{"compound": "Co-Ag-Cu compound CoAgCu3", "space_group": "I4mm, tetragonal", "method": "PET-OMat-S (machine-learned potential)", "remark": "without LO-TO splitting", "highest optical phonon frequency at Γ [cm-1]": 246}
{"compound": "LaOBiS2", "space_group": "P4/nmm", "method": "PET-MAD-S 1.6+D3(BJ) (machine-learned potential)", "remark": "without LO-TO splitting", "highest optical phonon frequency at Γ [cm-1]": 498}
{"compound": "GeSb2Se4", "space_group": "I-4m2", "method": "PBEsol", "remark": "without LO-TO splitting", "highest optical phonon frequency at Γ [cm-1]": 139}
{"compound": "HfW2Mo3C6", "space_group": "P3m1", "method": "MACE-MPA-0 (machine-learned potential)", "remark": "without LO-TO splitting", "highest optical phonon frequency at Γ [cm-1]": 650}